Computed values

Na2TeO3 (sodium tellurite) (P21/c) / r2SCAN+rVV10 / electron density-of-states effective mass 1.83 m₀ / m*e along the lightest axis 0.78 m₀ / largest principal value of the conduction-band effective mass tensor 1.81 m₀ / energy of the next band above the CBM at the same k-point, relative to the CBM 0.08 eV / density of states effective mass of holes mdh 1.72 m₀ / minimum eigenvalue of the hole effective-mass tensor 0.86 m₀